Formula & Space group & Case & Theory & Remark & Result \\
\hline
(101)-oriented alpha-cristobalite SiO$_{2}$ with 4.9 Q3 Si-OH surface sites per nm² & - & band of the O-H stretch of hydrogen-bonded OH bonded to Si (the lower in wavenumber of 2 such; one mode per cell) at the reacting site after the step Mg-O-H* + Hf(NMe2)4 → Mg-O-Hf(NMe2)3* + HNMe2 (earlier: MgCp2 binds at O-H and loses Cp as CpH, then H2O replaces the grafted group's Cp with OH, releasing CpH), 1.6 nm² supercell & PBEsol & the product may have lower forms & average length of the stretching bonds 1.046 Å \\
In-Ga-Zn oxide (amorphous, 5:1:3 metal atomic ratio) & - & O atom (bonded to 1 In, 1 Ga and 2 Zn; 2.65 Å from the defect) at an O vacancy (charge 0; the missing O was bonded to 2 In and 2 Zn; nearest metals Zn at 1.5 Å, In at 1.9 Å, In at 2.0 Å, Zn at 2.9 Å and Zn at 3.5 Å) & LAK on r2SCAN geometries & such values missed their lab check; a learned potential made the glass; the structure isn't a minimum in HSE06 & ¹⁷O quadrupole coupling C_Q (eQV_zz/h) 1.71 MHz \\
indium zinc oxide (amorphous, 1 In per 1 Zn) & - & In atom (bonded to 4 O; to 5 O without the defect; 2.54 Å from the defect) at an O vacancy (charge +2; the missing O was bonded to 1 In and 2 Zn; nearest metals Zn at 2.1 Å, Zn at 2.1 Å, In at 2.5 Å, In at 3.4 Å and Zn at 3.5 Å) & r²SCAN & such values missed their lab check, which had only other elements; a learned potential made the glass & C_Q (e²qQ/h) of ¹¹⁵In 249 MHz; η$_{Q}$ 0.26 \\
3C-silicon carbide & F$\bar{4}$3m, No. 216 & Si-site Zn, 3C polytype, charge 0, spin 1, about C3v symmetry, nucleus: Si with 4 C at 1.85 to 1.89 Å, 1.85 Å from the atom with the most spin, mean of 3 alike & DD-PBE0 on HSE06 geometries & the isotropic part lacks core polarization & ²⁹Si isotropic hf coupling (A$_{xx}$ + A$_{yy}$ + A$_{zz}$)/3 9.86 MHz; b(²⁹Si) (A∥ = a + 2b) 0.17 MHz \\
clean Mo(110) surface & - & band of the bend of CH bonded to two C and two Mo (mixed with the bend of CH bonded to two C and Mo; the 2nd highest in wavenumber of 5 such; 2 modes per cell) at the reacting site after the step C5H5* → C5H4* + H* (earlier: Cp is adsorbed alone), 1.1 nm² supercell & rev-vdW-DF2 & such values missed their lab check in r2SCAN+rVV10; the product may have lower forms & intensity-weighted average harmonic wavenumber 1023 cm^-1 \\
gas-phase dissociation PtCpMe3 → PtMe3 + Cp & - & - & PBE0-D3(BJ)//ωB97X-D3(BJ) & not checked against measurements & D_0 3.14 eV \\
c-boron nitride & - & B-site vanadium, net magnetization 2 μB (q = 0), 3 μB (q = -1) & r²SCAN & such barriers missed their lab check, and real ones can be far lower & E$_{b}$,n (classical, CC diagram, q = 0 before capture) 0.06 eV; activation barrier for capture of an electron at charge 0, Marcus model 0.06 eV \\
gas-phase proton-transfer reaction GeCl$_{4}$ + CH$_{3}$SH → GeCl$_{3}$SCH$_{3}$ + HCl & - & - & ωB97X-D3(BJ) & - & Ge–Cl bond distance (reacting bond, first reactant) 2.11 Å; MBO of the reacting Ge–Cl bond in reactant 1 1.12; Hirshfeld partial charge on the Ge atom of the first reactant 0.42 e; d(H–S) of the reacting bond in the second reactant 1.34 Å; H–S Mayer bond order in the second reactant (reacting bond) 0.98 \\